Computed values

alpha-quartz SiO2 (space group P3221), Ga on Si's site next to Mg on Si's site by r2SCAN (remark: Ga_Si–Mg_Si(-3) may not be converged) => binding energy of the complex for (Ga_Si–Mg_Si)^3- formed from Ga_Si^- + Mg_Si^2- (positive means attraction) -2.11 eV
aluminum nitride (AlN), germanium substitutional on aluminum complexed with a germanium substitutional on aluminum (Ge_Al–Ge_Al) by PBE0 => (2+/0) defect level above the top of the valence band 4.51 eV
double perovskite MoMgBa2O6, (100) facet, O-terminated, with 2 Ba beneath, from the bulk band edges by r2SCAN => IP 4.22 eV
foordite (tin niobate), oxygen monovacancy (V_O), at (0.07, 0.08, 0.59), Wyckoff 8f by r2SCAN with HSE06 band edges (remark: further charges may be stable) => PL FWHM (300 K, hole capture, initial charge 0) 0.43 eV
trigonal In3Y9N2 (space group #164), (10-10) facet, terminated by a half-occupied layer of YIn, with 2 Y beneath by r2SCAN => mean of the two principal surface stresses (tension positive) 1.0 N/m
hexagonal Co7W (space group #187), isolated Al impurity by r2SCAN (remark: it replaces W) => enthalpy of solution at saturation -0.38 eV, volume change -0.5 Å³ per solute atom, impurity moment μ_imp -0.1 μB
T-YTaO4 (space group I41/a), Ta on Y's site by r2SCAN with HSE06 band edges (remark: further charges may be stable) => zero-phonon energy for hole capture at a centre of charge +1 4.09 eV, relaxation energy for hole capture in charge state +1 0.78 eV, average vibrational quantum for hole capture by a center of charge +1 80 meV, Huang–Rhys factor (lower bound) for hole capture in the +1 charge state 9.7, classical barrier height Eb for nonradiative h⁺ capture at q = +1 3.51 eV, free-to-bound emission peak (radiative hole capture, initial q = +1) 3.31 eV
hexagonal Al4SiC4, nitrogen substitutional on carbon (N_C), 2b site at fractional coordinates 1/3, 2/3, 0.98, optimal growth conditions for forming this defect by r2SCAN with HSE06 band edges (remark: further charges may be stable) => formation energy (charge +1, Fermi level at VBM) -1.48 eV, formation energy (charge 0, Fermi level at VBM) 0.43 eV
SrP2 (space group P21/c), (010) surface, ending in half a plane of Sr over P by r2SCAN => mean of the two principal surface stresses (tension positive) 0.8 N/m
CaMn2As2 (space group P-3m1), neutral Mn vacancy, Mn-rich by r2SCAN => unrelaxed defect formation energy 1.74 eV, net moment change 5 μB
double perovskite CrMn2SbO6, (101) facet, O-terminated, with O, O and Mn2CrSb beneath by r2SCAN+U => γ_surf 1.22 J/m^2
AgInS0.75Se1.25 (space group #122), random substitutional alloy by r2SCAN+rVV10 => energy of mixing 2.3 meV atom⁻¹, regular-solution interaction parameter 0.020 eV per shared site, ρ 5.47 g/cm^3, unit-cell volume increase over the Vegard value -0.3 %
monoclinic Ag3CsSe2 (space group #12), (010) facet, Ag3CsSe2-terminated, with Ag3CsSe2 beneath, from the bulk band edges by r2SCAN+rVV10 => IP 4.37 eV
zinc selenide (ZnSe), H_i diffusion, singly negative by HSE06 (remark: this method missed its lab check) => three-dimensional diffusion barrier 1.08 eV
orthorhombic Ga2Ca2O5 (space group #46), neutral calcium monovacancy (V_Ca), Ca-rich regime by r2SCAN => energy of formation 8.70 eV
rhombohedral BiAg3Te3 (space group #148), (10-11) facet, Te-terminated, with Ag beneath by r2SCAN+rVV10 => mean of the two principal surface stresses (tension positive) -0.2 N/m